DFT results

γ-bismuth triborate, Si replacing B, 4e site (0.32, 0.66, 0.79) by r²SCAN with HSE06 band edges => unpaired electrons (charge +1) 0.00, unpaired electrons (charge 0) 1, unpaired electrons (charge -1) 0.00